First-principles data

| crystal | symmetry | system | theory | remark | result |
|---|---|---|---|---|---|
| Pd | Fm-3m | O migration by the interstitial mechanism, at the highest saddle for diffusion in three dimensions, O next to 3 Pd | r2SCAN meta-GGA | run without spin, though r2SCAN would give the crystal moments | lower O vibrational frequency ħω normal to the jump path in a rigid host lattice 65 meV; higher O vibrational frequency ħω normal to the jump path in a rigid host lattice 65 meV |
| Si (elemental silicon) | - | defect pair of a Ge substitutional and interstitial Cr (Ge_Si–Cr_i), charge +1, spin 5/2, about C2v symmetry, nucleus: Si with 4 Si at 2.33 to 2.35 Å, 4.82 Å from the atom with the most spin, mean of 2 alike | HSE06 hybrid DFT | the isotropic part lacks core polarization | smallest-magnitude principal value of the ²⁹Si hyperfine tensor -3.39 MHz; ²⁹Si A-tensor principal component of second-largest magnitude -3.40 MHz; largest-magnitude principal value of the ²⁹Si hyperfine tensor -4.13 MHz |